Calculated properties

LaPtSi (I4<sub>1</sub>md)
functional: r2SCAN+rVV10
volume per atom: 22.0 A^3/atom

Sr2Pd2Ag (Immm), +0.75% shear strain between [010] and [100]
functional: PBEsol
mean density of states in a window of roughly ±0.2 eV centred on E<sub>F</sub>: 0.336 states/eV per atom
ΔE vs. the undeformed cell: 0.157 meV per atom
tangential stress: 0.279 GPa

BaClPSr (R3m)
functional: PET-MAD-S 1.6 (machine-learned potential)
B<sub>0</sub>: 28 GPa

CaO<sub>8</sub>TeZr<sub>2</sub> (Cmmm), +3% biaxial strain in the (001) plane, other dimensions held
functional: HSE06+BSE
ground-state direct-exciton binding energy: 0.781 eV
refractive index at 589 nm including excitonic effects: 2.082

WZn<sub>7</sub> (Fm-3m)
functional: r2SCAN
calculated E<sub>g</sub>: 0.00 eV

B5P2As2Sb (R3m)
functional: GFN1-xTB (tight binding)
calculated E<sub>g</sub>: 0.93 eV

Mo<sub>6</sub>NbTa (P4/mmm), -1% biaxial strain in the (100) plane
functional: PET-MAD-S 1.6 (machine-learned potential)
ΔE vs. the undeformed cell: 2.805 meV per atom
half-trace of the in-plane stress tensor (compression negative): -2.899 GPa

GdVO4 (P2/c), on the lattice of GdTaO4
functional: PBEsol+SOC
net spin moment: 1.16 μB/atom